DFT results

When Zr4IrPt [P4/mcc] is calculated with vdW-DF-C09 (remark: doubtful: the average over energy may be far from the value at the Fermi level itself, and can even change the other way), the electronic density of states near the Fermi level (within about 0.4 eV) is 1.182 states/eV per atom.